First-principles data

HfZr$_{3}$S$_{8}$ (R-3m) / r²SCAN / formation enthalpy -1.51 eV/atom